Simulation summary

compound  space group  system  functional  remark  result
SrCaO6  C2  -  HSE06 hybrid DFT  -  energy of mixing from SrO3 and CaO3 in the Aea2 structure 0.373 meV/atom
GdPtSi(110)  #109  4.3 Å film  PBEsol+SOC  -  net moment 2.33 μB/atom
Cd8SSe7  #156  neutral missing Cd atom (VCd) (site 8 of 8), 48-atom cell  vdW-DF3-opt1  -  calculated widest gap near the Fermi level 0.479 eV; calculated gap between filled and empty levels 0.000 eV
In3Ga3S8  Imm2  neutral Ga vacancy (6-fold site), 28-atom cell, from the pure elements  r2SCAN+SOC  doubtful: it includes the strain energy of another functional's geometry  defect formation energy -0.45 eV
Na6OTe2(10-10)  #164  5.9 Å film  HSE06 hybrid DFT  -  surface energy 0.41 J/m2
Ca2NiC2(010)  #164  8.9 Å film  MVS  -  density of states within about 0.2 eV of the Fermi level 0.465 states/eV per atom
TiMnCo4  #216  -  SOGGA  -  density of states within about 0.4 eV of the Fermi level 1.172 states/eV per atom; spin polarisation near the Fermi level -39.74 %; largest spin moment on one atom 3.309 μB
Ti4Co3  #176  -  MEAM (force field)  -  volume 13.5 Å³/atom
K2CuO2(100)  #139  7.7 Å film  DFT-LDA  doubtful: it includes the strain energy of another functional's geometry  surface energy 0.61 J/m2
SrPb2F6  #71  -  rev-vdW-DF2  doubtful: it includes the strain energy of another functional's geometry  energy of formation -2.98 eV/atom
LaTaGe(100)  #129  10.1 Å film  DFT (PBEsol)  -  density of states within about 0.2 eV of the Fermi level 1.038 states/eV per atom
Sr6MgAg  -  (100) slab, about 9 Å thick ({110} on the underlying tetragonal axes), with In for the outermost Mg  BEEF-vdW  doubtful  density of states within about 0.2 eV of the Fermi level 1.321 states/eV per atom
IrPtGe4  -  (110) slab, about 8 Å thick, with Co for the outermost Ir  DFT (PBEsol)  -  work function 4.79 eV
LuZn12  #12  substitutional Ga impurity at the Zn site (GaZn) (10-fold site), 1 in 24  r2SCAN meta-GGA  -  density of states within about 0.4 eV of the Fermi level 0.197 states/eV per atom
Cd2MgZn3S6  #6  -  PET-OMAD-S (machine-learned potential)  -  volume 21.6 Å³/atom
Ca2PtAu  Amm2  (010) surface, 7.8 Å film  r2SCAN+SOC  doubtful: it includes the strain energy of another functional's geometry  surface energy 0.94 J/m2